Relaxed structures from a DFT study of C on Si's site next to P on Si's site in SiC (P63mc)

They can include metastable forms and reference structures, such as a clean host or a free molecule. Learned potentials proposed many of the starting structures, and made any amorphous part.

A periodic cell (C81PSi78, charge -1), relaxed in HSE06:
160
Lattice="-6.1558 10.6622 0 7.6948 -2.6655 -10.0772 -12.3116 -5.3311 0" pbc="T T T"
Si 0.114 -5.337 -10.069
Si -6.188 -0.024 -10.07
Si -7.687 2.646 -10.072
Si -0.097 5.329 -10.075
Si 1.617 -2.692 -10.037
Si 4.555 -2.682 -10.043
C -3.071 6.086 -9.804
C -3.073 5.409 -8.354
C -4.613 2.652 -8.276
C -6.15 -5.318 -8.189
C -3.067 -5.332 -8.191
C -7.697 -2.661 -8.189
C -4.615 -2.666 -8.19
C -1.539 -2.667 -8.189
C 1.521 -2.631 -8.161
C 4.638 -2.629 -8.167
C -9.244 0.001 -8.187
C -6.164 -0.01 -8.185
C -3.078 -0.007 -8.192
C 0.001 0.006 -8.184
C 3.078 0.015 -8.186
C -10.769 2.669 -8.19
C -7.692 2.662 -8.19
C -1.542 2.665 -8.204
C 1.534 2.671 -8.189
C -6.145 5.334 -8.193
C -0.01 5.339 -8.192
Si -4.568 4.476 -7.65
Si -4.613 -6.217 -7.562
Si -3.074 -3.554 -7.557
Si -6.155 -3.548 -7.557
Si 0.007 -3.542 -7.555
Si -7.705 -0.89 -7.551
Si -4.616 -0.894 -7.554
Si -1.533 -0.891 -7.556
Si 4.621 -0.874 -7.555
Si -9.238 1.778 -7.558
Si -6.157 1.77 -7.575
Si -3.065 1.772 -7.579
Si -0.007 1.785 -7.566
Si 3.075 1.786 -7.553
Si -7.681 4.443 -7.564
Si 1.523 4.447 -7.562
Si -1.58 4.469 -7.633
Si -3.076 7.132 -7.636
Si -0.006 7.121 -7.56
Si 1.537 -0.874 -7.547
C -7.698 -6.209 -5.663
C -6.154 -3.551 -5.662
C -3.078 -3.556 -5.662
C -9.229 -3.544 -5.652
C -10.777 -0.884 -5.664
C -7.694 -0.887 -5.654
C -4.615 -0.896 -5.658
C -1.54 -0.887 -5.658
C 1.538 -0.872 -5.651
C -12.312 1.782 -5.663
C -9.233 1.778 -5.661
C -6.144 1.777 -5.678
C -3.084 1.774 -5.681
C -0.003 1.786 -5.666
C -10.771 4.443 -5.667
C -7.69 4.44 -5.671
C -4.598 4.449 -5.725
C -1.559 4.458 -5.708
C -6.162 7.114 -5.657
C -3.081 7.126 -5.682
Si -4.609 2.679 -5.062
Si -1.547 2.68 -5.061
Si -6.147 5.331 -5.061
Si -0.013 5.334 -5.058
Si -3.08 5.353 -5.068
Si -9.232 -5.324 -5.032
Si -6.159 -5.332 -5.047
Si -10.774 -2.66 -5.038
Si -7.683 -2.662 -5.019
Si -4.614 -2.674 -5.021
Si -1.548 -2.662 -5.023
Si -9.235 0 -5.034
Si -6.148 -0.005 -5.026
Si -3.081 -0.005 -5.028
Si -0.003 0.009 -5.034
Si -10.775 2.667 -5.037
Si -7.688 2.664 -5.043
Si -9.23 5.328 -5.036
Si -4.613 8.003 -5.046
Si -1.55 8 -5.05
C -12.317 -0.004 -3.161
C -7.688 2.654 -3.155
C -4.616 2.676 -3.172
C -1.543 2.669 -3.164
C -12.321 5.319 -3.173
C -9.232 5.32 -3.155
C -6.157 5.33 -3.164
C -3.085 5.336 -3.166
C -9.23 -5.329 -3.138
C -10.765 -2.665 -3.147
C -7.669 -2.666 -3.117
C -4.615 -2.701 -3.138
C -9.228 -0.004 -3.146
C -6.144 -0.017 -3.135
C -3.085 -0.012 -3.135
C -0.005 0.006 -3.145
C -13.855 2.665 -3.149
C -10.775 2.662 -3.143
C -7.718 8.003 -3.127
C -4.629 8.002 -3.149
Si -7.675 -4.454 -2.522
Si -10.773 -4.443 -2.516
Si -12.311 -1.78 -2.524
Si -9.215 -1.782 -2.513
Si -3.128 -1.798 -2.452
Si -13.857 0.886 -2.529
Si -10.773 0.881 -2.523
Si -7.679 0.878 -2.502
Si -4.615 0.901 -2.515
Si -1.55 0.889 -2.508
Si -15.399 3.55 -2.519
Si -9.227 3.547 -2.511
Si -12.317 3.557 -2.524
Si -6.155 3.555 -2.525
Si -3.08 3.561 -2.53
Si -10.787 6.178 -2.479
Si -7.707 6.217 -2.518
Si -4.625 6.222 -2.527
Si -6.176 8.887 -2.514
Si -6.098 -1.8 -2.449
C -10.837 5.964 -0.676
C -10.756 -4.45 -0.622
C -12.292 -1.782 -0.627
C -9.168 -1.801 -0.622
C -13.854 0.878 -0.63
C -10.77 0.874 -0.627
C -7.663 0.867 -0.614
C -4.613 0.934 -0.635
C -1.55 0.893 -0.618
C -15.414 3.541 -0.621
C -9.209 3.509 -0.62
C -12.352 3.554 -0.598
C -6.157 3.56 -0.628
C -3.072 3.564 -0.631
C -13.778 6.161 -0.601
C -7.731 6.21 -0.625
C -4.634 6.22 -0.628
C -6.214 8.884 -0.621
C -5.986 -1.799 -0.532
C -9.391 8.872 -0.535
Si -10.74 -2.67 -0.002
Si -12.308 -0.009 -0.003
Si -9.201 -0.008 -0.002
Si -0.018 0.003 -0.003
Si -7.679 2.638 -0.001
Si -10.759 2.653 -0.003
Si -4.615 2.681 -0.004
Si -1.534 2.662 -0.004
P -12.265 5.297 -0.037
Si -9.279 5.302 -0.019
Si -6.182 5.333 -0.004
Si -3.088 5.332 -0.004
Si -4.659 7.995 -0.001

A periodic cell (C81PSi78, charge +1), relaxed in HSE06:
160
Lattice="-6.1558 10.6622 0 7.6948 -2.6655 -10.0772 -12.3116 -5.3311 0" pbc="T T T"
Si 0.061 -5.325 -10.058
Si 1.578 -2.695 -10.069
Si 4.577 -2.71 -10.073
Si -6.167 0.024 -10.07
Si -3.061 0.01 -10.07
Si -7.703 2.654 -10.065
P -4.605 2.723 -10.064
Si -1.542 2.692 -10.064
C -3.098 5.331 -10.061
Si -0.058 5.317 -10.071
C -3.082 5.331 -8.404
C -4.618 2.671 -8.252
C -6.155 -5.333 -8.192
C -3.075 -5.33 -8.19
C -7.692 -2.661 -8.193
C -4.616 -2.665 -8.191
C -1.539 -2.663 -8.19
C 1.539 -2.662 -8.188
C 4.617 -2.665 -8.191
C -9.237 0.001 -8.189
C -6.154 0.005 -8.19
C -3.078 0 -8.19
C 0.002 0 -8.19
C 3.082 0.004 -8.189
C -10.773 2.666 -8.19
C -7.697 2.668 -8.184
C -1.537 2.664 -8.191
C 1.541 2.666 -8.19
C -6.159 5.335 -8.184
C -0.001 5.331 -8.191
Si -4.616 -6.218 -7.559
Si -6.156 -3.555 -7.563
Si -3.077 -3.554 -7.558
Si -0.001 -3.545 -7.555
Si -7.698 -0.889 -7.556
Si -4.617 -0.891 -7.557
Si -1.534 -0.89 -7.554
Si 1.545 -0.885 -7.558
Si 4.618 -0.888 -7.56
Si -9.241 1.776 -7.554
Si -6.171 1.773 -7.561
Si -3.063 1.769 -7.566
Si 0.007 1.777 -7.558
Si 3.083 1.78 -7.556
Si -7.699 4.447 -7.552
Si 1.536 4.441 -7.559
Si -4.601 4.473 -7.611
Si -1.554 4.454 -7.61
Si -3.077 7.095 -7.608
Si -0.001 7.109 -7.562
C -7.692 -6.218 -5.662
C -6.156 -3.553 -5.667
C -3.078 -3.553 -5.663
C -9.227 -3.549 -5.658
C -10.774 -0.888 -5.666
C -7.693 -0.886 -5.659
C -4.617 -0.89 -5.665
C -1.539 -0.887 -5.66
C 1.544 -0.886 -5.663
C -12.31 1.779 -5.668
C -9.233 1.778 -5.66
C -6.149 1.78 -5.669
C -3.084 1.775 -5.675
C 0.001 1.779 -5.666
C -10.771 4.445 -5.662
C -7.697 4.445 -5.657
C -4.603 4.445 -5.706
C -1.554 4.45 -5.7
C -6.16 7.113 -5.662
C -3.077 7.094 -5.694
Si -4.617 -2.667 -5.051
Si -1.541 2.671 -5.056
Si -6.152 5.334 -5.053
Si -3.075 5.332 -5.051
Si -0.006 5.331 -5.056
Si -4.614 7.995 -5.051
Si -1.539 7.995 -5.053
Si -9.229 -5.327 -5.039
Si -6.151 -5.326 -5.045
Si -10.77 -2.663 -5.04
Si -7.687 -2.663 -5.031
Si -1.545 -2.662 -5.03
Si -9.236 0 -5.039
Si -6.152 -0.005 -5.032
Si -3.08 -0.007 -5.034
Si 0.003 0.002 -5.04
Si -10.774 2.667 -5.041
Si -7.695 2.667 -5.038
Si -4.612 2.671 -5.05
Si -9.238 5.337 -5.031
C -4.618 -2.669 -3.169
C -12.315 -0.002 -3.161
C 0.002 0.001 -3.151
C -4.614 2.67 -3.16
C -1.54 2.663 -3.161
C -6.153 5.33 -3.16
C -3.077 5.335 -3.159
C -4.618 7.999 -3.156
C -9.227 -5.326 -3.142
C -10.766 -2.664 -3.149
C -7.678 -2.663 -3.125
C -9.233 0 -3.149
C -6.151 -0.011 -3.134
C -3.083 -0.014 -3.136
C -13.848 2.674 -3.15
C -10.776 2.67 -3.145
C -7.694 2.664 -3.148
C -12.302 5.344 -3.144
C -9.244 5.34 -3.128
C -7.709 8 -3.133
Si -10.772 -4.44 -2.521
Si -7.685 -4.444 -2.526
Si -12.31 -1.78 -2.526
Si -9.225 -1.776 -2.519
Si -6.118 -1.794 -2.485
Si -3.115 -1.8 -2.487
Si -13.847 0.893 -2.528
Si -10.775 0.887 -2.527
Si -7.691 0.882 -2.518
Si -4.615 0.892 -2.517
Si -1.542 0.881 -2.524
Si -15.394 3.556 -2.523
Si -12.308 3.574 -2.536
Si -9.234 3.557 -2.519
Si -6.153 3.555 -2.523
Si -3.074 3.557 -2.526
Si -7.692 6.22 -2.519
Si -4.617 6.221 -2.526
Si -10.778 6.254 -2.506
Si -6.165 8.886 -2.522
C -10.762 -4.444 -0.625
C -12.304 -1.785 -0.628
C -9.19 -1.786 -0.624
C -13.835 0.915 -0.63
C -10.775 0.899 -0.628
C -7.676 0.863 -0.624
C -4.614 0.897 -0.624
C -1.559 0.853 -0.628
C -15.403 3.556 -0.625
C -9.239 3.573 -0.624
C -6.152 3.554 -0.628
C -3.069 3.562 -0.63
C -12.29 3.659 -0.606
C -13.8 6.193 -0.595
C -7.702 6.215 -0.625
C -4.621 6.221 -0.63
C -9.428 8.763 -0.554
C -6.198 8.881 -0.626
C -5.976 -1.88 -0.548
C -10.816 6.39 -0.541
Si -10.756 -2.667 0
Si -15.385 0.012 -0.004
Si -12.31 -0.002 -0.002
Si -9.223 0 0
Si -1.542 2.65 -0.004
Si -7.683 2.661 0
Si -4.61 2.671 0
Si -6.157 5.328 0
Si -4.642 7.993 -0.001
Si -6.162 10.656 -0.001

A periodic cell (C81PSi78, net moment 1 μB), relaxed in HSE06:
160
Lattice="-6.1558 10.6622 0 7.6948 -2.6655 -10.0772 -12.3116 -5.3311 0" pbc="T T T"
Si 0.104 -5.337 -10.062
Si 1.57 -2.653 -10.057
Si 4.599 -2.646 -10.062
Si -6.187 -0.021 -10.07
Si -7.686 2.649 -10.072
Si -0.085 5.326 -10.069
C -3.07 5.817 -9.902
C -3.073 5.422 -8.382
C -4.609 2.659 -8.276
C -6.15 -5.32 -8.191
C -3.068 -5.329 -8.192
C -7.696 -2.659 -8.189
C -4.615 -2.665 -8.19
C -1.537 -2.664 -8.189
C 1.537 -2.636 -8.174
C 4.623 -2.636 -8.181
C -9.241 0.003 -8.188
C -6.161 -0.006 -8.185
C -3.078 -0.005 -8.192
C 0 0.007 -8.185
C 3.079 0.018 -8.186
C -10.771 2.671 -8.191
C -7.691 2.665 -8.19
C -1.545 2.67 -8.205
C 1.535 2.673 -8.19
C -6.148 5.338 -8.191
C -0.005 5.341 -8.191
Si -4.612 -6.214 -7.561
Si -3.074 -3.553 -7.556
Si -6.155 -3.547 -7.557
Si 0.005 -3.54 -7.555
Si -7.702 -0.888 -7.551
Si -4.616 -0.893 -7.554
Si -1.535 -0.887 -7.555
Si 4.619 -0.87 -7.556
Si -9.237 1.779 -7.557
Si -6.157 1.772 -7.574
Si -3.065 1.772 -7.577
Si -0.006 1.788 -7.564
Si 3.077 1.79 -7.552
Si -7.686 4.444 -7.562
Si 1.529 4.448 -7.56
Si -4.58 4.477 -7.647
Si -1.566 4.469 -7.632
Si -3.076 7.143 -7.574
Si -0.004 7.121 -7.561
Si 1.539 -0.868 -7.548
C -7.698 -6.212 -5.666
C -6.154 -3.552 -5.662
C -3.077 -3.555 -5.662
C -9.227 -3.543 -5.651
C -10.776 -0.883 -5.665
C -7.693 -0.886 -5.654
C -4.615 -0.896 -5.657
C -1.54 -0.885 -5.658
C 1.54 -0.874 -5.654
C -12.313 1.785 -5.666
C -9.232 1.779 -5.662
C -6.144 1.778 -5.677
C -3.083 1.775 -5.68
C -0.002 1.787 -5.667
C -10.77 4.444 -5.668
C -7.689 4.442 -5.671
C -4.597 4.45 -5.726
C -1.559 4.459 -5.711
C -6.161 7.117 -5.658
C -3.081 7.119 -5.671
Si -4.61 2.677 -5.06
Si -1.546 2.679 -5.063
Si -6.148 5.333 -5.061
Si -3.079 5.342 -5.059
Si -0.011 5.335 -5.059
Si -9.23 -5.322 -5.033
Si -6.157 -5.332 -5.049
Si -10.772 -2.659 -5.038
Si -7.681 -2.66 -5.02
Si -4.615 -2.675 -5.026
Si -1.55 -2.659 -5.023
Si -9.235 0.002 -5.036
Si -6.148 -0.004 -5.03
Si -3.081 -0.004 -5.03
Si -0.002 0.01 -5.036
Si -10.774 2.669 -5.039
Si -7.689 2.665 -5.044
Si -9.23 5.329 -5.037
Si -4.62 8.007 -5.04
Si -1.542 8.003 -5.044
C -12.318 -0.003 -3.164
C -7.689 2.656 -3.156
C -4.616 2.676 -3.167
C -1.541 2.671 -3.165
C -12.32 5.319 -3.173
C -9.232 5.321 -3.155
C -6.156 5.332 -3.165
C -3.084 5.336 -3.164
C -9.228 -5.328 -3.139
C -10.763 -2.663 -3.147
C -7.666 -2.663 -3.112
C -4.615 -2.701 -3.14
C -9.23 -0.003 -3.147
C -6.144 -0.014 -3.133
C -3.085 -0.01 -3.133
C -0.002 0.006 -3.147
C -13.856 2.665 -3.149
C -10.776 2.663 -3.144
C -7.719 8.005 -3.123
C -4.628 8.003 -3.149
Si -7.674 -4.454 -2.524
Si -10.77 -4.441 -2.519
Si -12.309 -1.778 -2.527
Si -9.215 -1.78 -2.514
Si -6.096 -1.795 -2.462
Si -3.13 -1.795 -2.465
Si -13.855 0.886 -2.528
Si -10.774 0.882 -2.526
Si -7.685 0.88 -2.516
Si -4.615 0.901 -2.516
Si -1.544 0.891 -2.521
Si -9.229 3.547 -2.515
Si -15.398 3.552 -2.519
Si -12.317 3.558 -2.526
Si -6.156 3.557 -2.526
Si -3.078 3.561 -2.529
Si -10.786 6.177 -2.487
Si -7.707 6.217 -2.52
Si -4.625 6.222 -2.526
Si -6.175 8.889 -2.515
C -10.835 5.983 -0.673
C -10.753 -4.447 -0.624
C -12.291 -1.783 -0.629
C -9.167 -1.798 -0.622
C -13.854 0.881 -0.63
C -10.773 0.876 -0.629
C -7.676 0.87 -0.622
C -4.613 0.922 -0.622
C -1.539 0.892 -0.626
C -15.412 3.545 -0.622
C -9.212 3.511 -0.623
C -12.349 3.56 -0.6
C -6.158 3.56 -0.629
C -3.071 3.563 -0.631
C -13.775 6.169 -0.603
C -7.733 6.214 -0.627
C -4.633 6.221 -0.629
C -6.213 8.886 -0.622
C -5.96 -1.799 -0.518
C -9.416 8.868 -0.522
Si -13.844 -2.661 -0.003
Si -10.741 -2.669 -0.002
Si -12.31 -0.007 -0.002
Si -9.215 -0.009 -0.001
Si -0.004 0.001 -0.002
Si -7.682 2.648 0
Si -10.761 2.654 -0.002
Si -4.615 2.687 0
P -12.266 5.299 -0.036
Si -9.277 5.301 -0.019
Si -6.18 5.336 -0.004
Si -3.087 5.335 -0.003
Si -4.655 7.995 -0.001
